| crystal | symmetry | system | functional | remark | ionization potential (IP) [eV] |
|---|---|---|---|---|---|
| K₂CuNbSe₄ | Fddd, #70 | (010) face, film thickness 13.4 Å | r²SCAN | - | 4.73 |
| Na3TaS4 | I-42m | (100) surface, 9.2 Å film | GGA-PBEsol | - | 5.59 |
| CsRbPdSe₂ | Imm2, #44 | (010) face, film thickness 19.0 Å | GGA-PBEsol | - | 3.91 |
| RbAuC₂ | P4/mmm, #123 | (110) face, film thickness 15.8 Å | mBEEF | - | 5.03 |
| InAlPSb | P3m1, #156 | (112̄0) face, film thickness 4.2 Å | HSE06@PBE | - | 5.77 |
| Al2WO6 | P-31m | (11-20) surface, 7.2 Å film | HSE | doubtful: the cell's symmetry or starting geometry may have kept it from a lower structure | 8.25 |
| InAl₄PSb₄ | I4̄, #82 | (100) face, film thickness 14.4 Å | HSE | - | 5.28 |
| Ga₃TeSeS | Cm, #8 | atomically thin sheet, 2 layers thick | PBEsol+D3(BJ) | doubtful | 5.01 |